DFT results

| Compound | Symmetry | Case | Theory | Scalar surface stress ½ Tr f (positive if tensile) [N/m] |
|---|---|---|---|---|
| YHfRh2 | P4/mmm | (110) surface, ending in YHfRh2 over YHfRh2 | r2SCAN | 4.0 |
| (10-1)-oriented CoMnP2O8 surface | P2_1/m | terminated by 2 O, with O beneath | r²SCAN+U | -0.3 |
| (10-1)-oriented C7H3NO4Pb surface | P2_1/c | terminated by H (out of OH2), with O (out of CO), CH, C, O, a half-occupied layer of Pb2C4, O, C (out of CO), C, OH (out of OH2) and N beneath | r²SCAN+rVV10 | 0.1 |
| (100)-oriented Rh6Mg5Y surface | Cmmm | Rh6Mg5Y-terminated, with Rh6Mg5Y beneath | r2SCAN | 1.7 |
| (100)-oriented HgGeSe surface | P2_1/m | Hg-terminated, with Se beneath | r²SCAN+rVV10 | 0.8 |
| (11-20)-oriented PtLi2 surface | P6/mmm | PtLi2-terminated, with PtLi2 beneath | r2SCAN | 0.2 |
| (001)-oriented Al2Au4La3 surface | C2/m | Au-terminated, with Al beneath | r2SCAN | 0.1 |
| BaFe4InO7 | P21 | (001) surface, ending in Fe over O | r²SCAN+U | 0.3 |